1. gas-phase conversion of HfF4 to Hf(SiHCl2)F3 via silylation by SiH2Cl2 with release of HF: ωB97X-D3(BJ) (remark: an atom bridges the metal and another atom in the product) Hf-Si distance (new bond, first product) 2.67 Å, MBO(Hf–Si) for the new bond in the first product 0.74, net atomic charge of Hf in the first product by Hirshfeld partitioning 0.80 e
2. polar orthorhombic Hf0.5Zr0.5O2(111) thin film (space group Pca2_1) with platinum (111) top and bottom electrodes shorted together, thickness: 10 cation planes, alloy: ordered, electrodes: fcc Pt strained to the film, model: abrupt single-domain, P reference: cubic fluorite, plane numbering: along P: r2SCAN+rVV10 (remark: not checked against measurements; an electrode reconstructed) out-of-plane polar cation–anion displacement in cation layer 1 0.13 Å, out-of-plane polar cation–anion displacement in cation layer 2 0.17 Å, out-of-plane polar cation–anion displacement in cation layer 3 0.17 Å, out-of-plane polar cation–anion displacement in cation layer 4 0.17 Å, out-of-plane polar cation–anion displacement in cation layer 5 0.17 Å, out-of-plane polar cation–anion displacement in cation layer 6 0.17 Å
3. clean a-InGaZnO4, band of the rock of CH3 bonded to Al (the 2nd highest in wavenumber of 4 such; one mode per cell) at the reacting site before the step AlMe2* → AlMe* + Me* (earlier: AlMe3 monomer dissociates at its bond to Me), cell area 1.2 nm²: PBEsol (remark: not checked against measurements; one small patch, and a learned potential made the glass; rough, from few k-points) IR intensity per cell summed over both in-plane directions 510 km/mol
4. an adlayer of atomic N on Si/Ti-terminated Ti5Si3(0001), 1.44 nm² cell: rev-vdW-DF2 (remark: the surface itself rearranges; the program warned about an electronic state) WF at 6.3 per nm² 5.12 eV, Bader net charge per adsorbed species (mean) at 6.3/nm² -1.69 e, WF at 9.0 per nm² 5.35 eV, Bader net charge per adsorbed species (mean) at 9.0/nm² -1.75 e, WF at 12.5 per nm² 5.16 eV, Bader net charge per adsorbed species (mean) at 12.5/nm² -1.81 e
5. GaN, aluminum replacing gallium adjacent to fluorine in an interstitial position, charge 0, spin 1/2, about Cs symmetry, nucleus: Ga with 4 N at 1.94 to 1.95 Å, 1.94 Å from the atom with the most spin, mean of 2 alike: DD-PBE0 on HSE06 geometries (remark: this charge is never the stable one) ⁶⁹Ga nuclear quadrupole coupling eQV_zz/h 18.3 MHz, spin-up minus spin-down electron count in the atom's Voronoi cell -0.005 electrons
6. AlN, boron replacing aluminum adjacent to zirconium replacing aluminum, charge -1, spin 1, about Cs symmetry, nucleus: B with 3 N at 1.45 to 1.54 Å, part of the defect, 2.98 Å from the atom with the most spin: HSE06 (remark: sensitive to the k-mesh; in a test radical the isotropic part was over 25% off the all-electron value) isotropic component of the boron-11 hyperfine interaction 22.3 MHz, ¹¹B anisotropic hyperfine constant b (A∥ = a + 2b) 1.54 MHz
7. a Si vacancy with added H near the interface of SiO2 on the polar faces of 4H-SiC, 0.7 Å into the 4H-SiC from interface 1, the Si face, (0001), of 4H-SiC against SiO2: r²SCAN (remark: one site in one model; includes a wider rearrangement of the stack; a broken-symmetry spin state; the same calculation in HSE06 missed its lab check) 0/-1 CTL referenced to the 4H-SiC VBM 1.00 eV
8. SiH2I2(ads) → SiH2I(ads) + I(ads) on Si-terminated CoSi2(111), acac-precovered at 3.4 nm⁻², 1.49 nm² cell, acac: acetylacetonate: optB88-vdW//rev-vdW-DF2 (remark: the same calculation in rev-vdW-DF2 missed its lab check on clean surfaces' barriers; the surface itself rearranges; the layer rearranges into a lower form than its reference; the layer has a lower arrangement that the search missed; counts from the reactant's rearranged layer; the top may be too high, as its layer is in a higher form than the reactant's; the barrier may be too low, as DFT didn't follow the whole path; a lower path may have been missed) E_a from the adsorbed reactant 0.36 eV
9. zinc-blende SiGe [#216], fluorine in an interstitial position adjacent to oxygen in an interstitial position, an ordered alloy, charge +1, Cs symmetry, local vibrational mode: the 4th highest of 5, in a phonon gap: r²SCAN (remark: its lab check passed, but had no case like this) harm. freq. 302 cm⁻¹, harmonic LVM frequency with the defect's ¹⁶O replaced by ¹⁸O 302 cm⁻¹, wavenumber ν̃ in the harmonic approximation (Si-30 replacing one Si-28 atom 1.61 Å away from the defect's O) 298 cm⁻¹
10. Re [#194], Hf in solid solution: optB86b-vdW on r2SCAN geometries (remark: the same calculation in r2SCAN missed its lab check on differences between solutes) equilibrium activation energy for diffusion by the vacancy mechanism, relative to its most stable site 4.54 eV
11. amorphous In-Ga-Zn oxide (In:Ga:Zn = 1:4:1), Zn atom (bonded to 4 O; 2.76 Å from the defect) at an O vacancy holding two H (charge +2; as one H on metal and a hydroxyl; the missing O was bonded to 1 In, 1 Ga and 1 Zn; nearest metals Ga at 2.1 Å, Zn at 2.2 Å, In at 2.7 Å, Ga at 2.8 Å and Zn at 3.1 Å): LAK on r2SCAN geometries (remark: such values missed their lab check; a learned potential made the glass) QCC C_Q for Zn-67 31.0 MHz
12. non-crystalline In–Ga–Zn oxide with [In]:[Ga]:[Zn] = 3:1:1, O atom (bonded to 1 Ga and 2 Zn; 2.71 Å from the defect) at an O vacancy with one H 2.1 Å away (charge -1; as H on metal; the missing O was bonded to 1 In and 3 Zn; the metals nearest to the vacant site are Zn at 1.6 Å, Zn at 1.9 Å, In at 2.0 Å, Zn at 2.7 Å and Zn at 3.3 Å): r²SCAN (remark: not checked against measurements; a learned potential made the glass; it may ionize in a larger cell; metals trap two of the electrons, and in HSE06 such forms are almost never as stable as charge +1; without the cell's charged background, about 0.2 eV higher per unit of positive charge; with the core hole its sign may differ) initial-state O 1s core-level binding energy shift relative to the O average in the defect-free film 0.04 eV, ΔE_B(O 1s, initial state) with respect to the same site in the defect-free cell 0.26 eV
13. non-crystalline In–Ga–Zn oxide with [In]:[Ga]:[Zn] = 2:3:1, Zn atom (bonded to 5 O at 1.92 to 2.17 Å), pristine structure from quench run 5: r²SCAN (remark: such values missed their lab check; a learned potential made the glass) QCC C_Q for Zn-67 -10.6 MHz, EFG tensor asymmetry 0.81
14. interstitial H near the interface of SiO2 on Si0.5Ge0.5(001) strained to Si, 0.6 Å into the amorphous SiO2 from interface 1, bonded to 1 Si at charge +1, bonded to 1 Si at charge -1: r²SCAN (remark: one site in one model; includes a wider rearrangement of the stack; its rebonding leaves an atom further out short of a bond; the same calculation in HSE06 missed its lab check) effective correlation energy U for defect charge q = 0 0.38 eV
15. polar orthorhombic (Pca21) Hf0.5Zr0.5O2 with Ba on 3.12% of the cation sites and compensating vacancies on 1.56% of the O sites, (111) film at -2% biaxial strain, one quasi-random Zr16Hf15BaO63 cell, uniform polarization reversal with the polar and spacer layers swapping roles: LDA (remark: not checked against measurements) polarization reversal barrier 52.0 meV per formula unit, energy of the switched state relative to the initial state, with the dopant sites unchanged 42.8 meV per formula unit, P_sp (half the switching charge along c) 52.8 μC/cm²
16. amorphous indium zinc oxide with an atomic In:Zn ratio of 1:3, O atom (bonded to 3 In and 1 Zn; 3.66 Å from the defect) at an O vacancy (charge +2; the missing O was bonded to 3 In and 1 Zn; nearest metals In at 2.0 Å, Zn at 2.3 Å, In at 2.4 Å, In at 2.7 Å and In at 3.5 Å): r²SCAN (remark: not checked against measurements; a learned potential made the glass; includes a lasting rearrangement of the glass; without the cell's charged background, about 0.2 eV higher per unit of positive charge; with the core hole its sign may differ) initial-state O 1s core-level binding energy shift relative to the O average in the defect-free film 0.01 eV, ΔE_B(O 1s, initial state) with respect to the same site in the defect-free cell -0.07 eV
17. surface reaction CHC(O)CHCC* + O* ⟶ CCCHC(C)O* + OH* on the Rh(100) slab: harmonic transition-state theory on RPBE//rev-vdW-DF2 log₁₀(k_1/s⁻¹), forward step, per site with θ = 1 for each adsorbed reactant, T = 200 °C 7.5, log₁₀(k_1/s⁻¹), forward step, per site with θ = 1 for each adsorbed reactant, T = 300 °C 8.5, log₁₀(k_1/s⁻¹), forward step, per site with θ = 1 for each adsorbed reactant, T = 400 °C 9.2, lg(k_rev/s⁻¹) at 300 °C, site-normalised, unit coverages 4.8
18. (101) surface of α-cristobalite SiO2 with a single-silanol density of 4.9 nm⁻², surface O atom (bonded to Si, and to Mo of the adsorbate; 0.4 Å below the adsorbate-free surface's top heavy atom) beside the adsorbed product of the step O-Mo(NtBu)2(NMe2)* + H2S → O-Mo(NtBu)2(SH)* + HNMe2 (earlier: Mo(NtBu)2(NMe2)2 binds at O-H and loses NMe2 as HNMe2), adsorbed at an areal density of 0.61/nm²: r2SCAN+rVV10 (remark: the product may have lower forms) r(O-Si) 1.60 Å, d(O–Mo_ads) 1.91 Å
19. tetragonal SrTiO3 [#140], iridium replacing titanium, charge -1, atom: Sr with 12 O at 2.67 to 2.86 Å and 1 Ir at 3.38 Å, 3.4 Å from the defect: r2SCAN ΔSCF (remark: such values missed their lab check, which had only other elements) Sr 3d BE shift vs. pristine crystal 0.13 eV, Sr 3d initial-state CLS vs. defect-free bulk 0.15 eV, final-state contribution to the Sr 3d core-level shift relative to the perfect crystal -0.02 eV
20. amorphous gallium zinc oxide with an atomic Ga:Zn ratio of 1:1, Ga atom (bonded to 4 O at 1.81 to 1.90 Å) (the lower in coupling of 2 such), pristine structure from quench run 4: r²SCAN (remark: such values missed their lab check; a learned potential made the glass) nuclear quadrupole coupling constant C_Q of ⁷¹Ga 15.1 MHz, EFG tensor asymmetry 0.55
21. monoclinic HfO2 [P21/c], Lu on Hf's site next to interstitial Cu, charge -1, spin 1/2, about C1 symmetry, nucleus: O with 4 Hf at 2.08 to 2.30 Å and 1 Cu at 2.22 Å, 2.22 Å from the atom with the most spin: r2SCAN on HSE06 geometries (remark: this charge is never the stable one; in a test radical the isotropic part was over 25% off the all-electron value) isotropic ¹⁷O hyperfine constant A_iso -56.9 MHz, anisotropic ¹⁷O hyperfine coupling constant b (A∥ = a + 2b) -10.2 MHz
22. SiO2 glass with six Si atoms per OH group (represented by Si36O75H6), reaction Si-OH + CH3OH → Si-OCH3 + H2O of one molecule with one Si-OH bond, reaction at Si in 4-fold O coordination, cleaving a representative 1.61 Å bond to O that links 1 H and 1 Si at an angle of 123°: r2SCAN+rVV10 (remark: this method missed its lab check on reaction energies; the glass is a bond-switching model) energy change on reaction (starting from the free gas and the empty glass, by-product lost to the gas phase, negative if energetically favoured) 0.05 eV
23. rhombohedrally stacked bilayer MoGe2N4 (AbBcBbA–BcCaCcB), sites labeled bottom to top, uppercase for anions and lowercase for cations: rev-vdW-DF2 (remark: not checked against measurements) VBM energy with the top-side vacuum level set to zero -5.600 eV, vacuum-aligned CBM (top-side vacuum reference) -4.748 eV
24. H-terminated Ge(111) (one H per surface Ge atom), etch step (*Ge)GeH2Cl + HCl(g) → *GeH + GeH2Cl2(g) (HCl breaking the last Ge-Ge back bond), 1.25 nm² surface cell: transition-state theory on HSE06-D3(BJ)//r2SCAN+rVV10 with a CCSD(T) cluster correction (remark: r2SCAN+rVV10 missed its lab check on barriers) common logarithm of the rate in s⁻¹ per empty site for crossing the barrier from the gas at 1 Torr and 25 °C -26.9, common logarithm of the rate in s⁻¹ per empty site for crossing the barrier from the gas at 1 Torr and 250 °C -14.0, common logarithm of the rate in s⁻¹ per empty site for crossing the barrier from the gas at 1 Torr and 600 °C -7.0, log10 of the elementary-step rate constant in s⁻¹ from the adsorbed state at T = 25 °C -20.6, log10 of the elementary-step rate constant in s⁻¹ from the adsorbed state at T = 250 °C -6.4